DFT results

When the gas-phase dissociative ionization e⁻ + Al(C5Me5)Me2 → Al(C5Me5)Me⁺ + CH3 + 2 e⁻ is calculated with ωB97M-V//ωB97X-D3(BJ) (remark: not checked against measurements), the 0 K thermochemical limit for the reaction is 7.88 eV.
When the gas-phase dissociative electron attachment e⁻ + Pd(allyl)(OH) → Pd(allyl) + OH⁻ is calculated with r²SCAN-D4//ωB97X-D3(BJ) (remark: not checked against measurements), the 0 K thermochemical limit for the reaction is 1.97 eV.